Formula, Case, Theory, Remark, Result
nitrogen on the oxygen site near the SiO2/Si3N4 interface, "0.3 Å from interface 2 in a-SiO2, coordinated by 2 Si", DFT (r2SCAN), one site in one model; one charge is only metastable; the same calculation in HSE06 missed its lab check, thermodynamic transition level ε(+1/0) relative to the valence band maximum of amorphous Si3N4 -1.99 eV; thermodynamic transition level ε(0/-1) relative to the valence band maximum of amorphous Si3N4 -0.10 eV
β-Ga2O3, "Ti on the Ga site paired with Ca on the Ga site, charge +1, spin 1/2, on the Ga site with 6 O at a mean 2.00 Å and the Ga site with 6 O at a mean 2.00 Å, about C1 symmetry, nucleus: Ga with 6 O at 1.93 to 2.07 Å, 2.07 Å from the atom with the most spin", hybrid DFT (HSE06), the isotropic part lacks core polarization, ⁶⁹Ga A-tensor eigenvalue of least magnitude -42.9 MHz; middle principal value of A(⁶⁹Ga) by magnitude -43.7 MHz; largest-magnitude principal value of the ⁶⁹Ga hyperfine tensor -45.0 MHz
the reaction Ti(N(CH3)2)2(Cp)* → Ti(N(CH3)2)(Cp)* + N(CH3)2* on Si/Ti-terminated C54-TiSi2(131) (axes a < b < c), -, optB88-vdW//rev-vdW-DF2, the same calculation in rev-vdW-DF2 missed its lab check; no saddle was found on the path, E_max(proposed path) − E(adsorbed reactant) 0.13 eV
"initially bare Mo(110), then modified (added F: 21.5 per nm²)", "recoil ejection of F from the surface, kick along the outward normal to the F atom, which has 1 F-Mo bond to the surface and is outermost, 0.84 nm² cell at 0 K", r2SCAN+rVV10 on r2SCAN geometries, the same calculation in r2SCAN missed its lab check on differences between elements' cohesive energies, "E_removal (neutral F to infinite separation, unrelaxed) 5.30 eV"